clean TiN (100) facet, reaction RuCpEt(CO)2 → Ru(C5H5)(CO)2* + Et* (RuCpEt(CO)2 = dicarbonyl(cyclopentadienyl)(ethyl)ruthenium) at a full inhibitor layer of bis(dimethylamino)dimethylsilane (bound by SiMe2(NMe2)2 → SiC4H12N* + C2H6N*; 1.1 per nm²), 1.78 nm² cell, gas at 10 Pa
functional: transition-state theory on optB88-vdW//r2SCAN+rVV10
remark: not checked against measurements; its electronic state is in doubt; other bonds change too; the inhibitors move aside, over an unknown barrier; with estimated vibrations
Arrhenius activation energy of the reaction from the adsorbed state (250 °C): 1.61 eV
log10 of the rate constant of the reaction from the adsorbed state in s⁻¹ (250 °C): -0.6
log10 of the reverse rate constant in s⁻¹ (250 °C): 4.1
log10 of the forward rate per site in s⁻¹, ignoring the reverse reaction (250 °C): -6.0

pristine Ru(0001), reaction [C6H9]* + RuO4 → [C6H9]O2RuO2* at a full inhibitor layer of 1-hexyne (bound by BuCCH → C6H9* + ½ H2; 6.3 per nm²), less one molecule per cell,, 1.57 nm² cell, gas at 10 Pa
functional: transition-state theory on r2SCAN+rVV10
remark: not checked against measurements; from a constrained structure, not a true saddle; the rate leaves out the wait in a deeper state, so may be far too fast; the top may be a constrained point on the way into the layer; with estimated vibrations
log10 of the reverse rate constant in s⁻¹ (250 °C): -4.8
log10 of the reaction probability per collision (250 °C): 0.0

bare W(110), reaction HfCp(NMe2)3 → C11H22HfN3* + H* (by C-H scission; HfCp(NMe2)3 = (cyclopentadienyl)tris(dimethylamido)hafnium) at a full inhibitor layer of aniline (bound by aniline → C6H6N* + ½ H2; 2.7 per nm²), less one molecule per cell,, 1.48 nm² cell
functional: optB88-vdW//r2SCAN+rVV10
remark: not checked against measurements; an unconfirmed saddle; its electronic state is in doubt
activation barrier (from the adsorbed state): 0.52 eV

a-HfO<sub>2</sub> (6.7 OH/nm²), reaction O-H* + HfCp(NMe2)3 → O-Hf(C5H5)(NMe2)2* + HNMe2 (HfCp(NMe2)3 = (cyclopentadienyl)tris(dimethylamido)hafnium) at a full inhibitor layer of 1,3-dimethylimidazol-2-ylidene (bound by IMe + H* → C5H9N2*; 0.8 per nm²), 1.19 nm² cell, gas at 10 Pa
functional: transition-state theory on r2SCAN+rVV10
remark: not checked against measurements; from a constrained structure, not a true saddle; one patch of a glass that a learned potential made; the rate leaves out the wait in a deeper state, so may be far too fast; the top may be a constrained point on the way into the layer; with estimated vibrations
log10 of the net rate per site in s⁻¹, ignoring competing reactions (250 °C): 2.7
log10 of the net rate per site in s⁻¹, ignoring competing reactions (350 °C): 1.3

pristine Cu(111), reaction Ru(PhEt)(Et-chd) → Ru(Et-chd)* + PhEt* (Ru(PhEt)(Et-chd) = (1-ethyl-1,4-cyclohexadiene)(ethylbenzene)ruthenium) at a full inhibitor layer of aniline (bound by aniline → C6H6N* + ½ H2; 5.4 per nm²), 1.48 nm² cell, gas at 10 Pa
functional: transition-state theory on rev-vdW-DF2//r2SCAN+rVV10
remark: not checked against measurements; a higher saddle may lie on the way; a surface atom is drawn up, over an unknown barrier; from a constrained structure, not a true saddle; with estimated vibrations
Arrhenius activation energy of the reaction from the adsorbed state (250 °C): 2.78 eV
log10 of the rate constant of the reaction from the adsorbed state in s⁻¹ (250 °C): -12.7
log10 of the reverse rate constant in s⁻¹ (250 °C): 6.4
log10 of the forward rate per site in s⁻¹, ignoring the reverse reaction (250 °C): -22.7

methylated amorphous SiO<sub>2</sub> with 2.8 Si-CH<sub>3</sub>/nm² and 1.4 OH/nm² (model of SiOCH), reaction O-H* + Cu(hfac)2 → O-Cu(hfac)* + Hhfac (Cu(hfac)2 = bis(hexafluoroacetylacetonato)copper), 2.90 nm² cell
functional: r2SCAN+rVV10
remark: one patch of a glass that a learned potential made; the slab may have a lower form
Bader charge of the reacting H atom at the transition state: 0.64 e
Bader charge of the reacting Cu atom at the transition state: 1.25 e